Calculated properties

α-cristobalite GeO2 in P41212, (001) surface, 7.3 Å film by DFT-PBE -> average nearest-neighbor distance 1.727 Å, film thickness t from the outermost nuclear positions 6.857 Å, shortest nearest-neighbor distance 1.639 Å
Cu3Au2(001) surface in C2/m, no. 12, film thickness 16.7 Å by DFT-PBEsol -> average nearest-neighbor distance 2.565 Å, film thickness t from the outermost nuclear positions 14.92 Å, shortest nearest-neighbor distance 2.492 Å